DFT-LDA gives CuMoP2S6 (space group C2) a formation energy of -0.37 eV/atom. r2SCAN meta-GGA predicts that Al2SnO5 (space group Cmcm) (remark: doubtful: it includes the strain energy of another functional's geometry) has a formation energy of -2.74 eV/atom. PET-OMat-S (machine-learned potential) predicts that Mn2PCl (space group R3m) (remark: doubtful: it relaxed to a cell whose proportions differ from the given one's by over 8%) has a formation energy of -0.38 eV/atom. PBE+D3(BJ) gives Janus SnSSe a formation energy of -0.44 eV/atom. r2SCAN meta-GGA predicts that HfNbTe4 (space group P2/m) (remark: doubtful: it includes the strain energy of another functional's geometry) has a formation energy of -0.70 eV/atom. GGA-PBEsol gives Zn2TiGeO6 (space group R3) a formation energy of -2.05 eV/atom. vdW-DF2 predicts that GeSiO4 (space group I41md) (remark: doubtful: it includes the strain energy of another functional's geometry) has a formation energy of -1.95 eV/atom. GGA-PBEsol gives Pt3IrGe2Si2 (space group Pm) a formation energy of -0.63 eV/atom.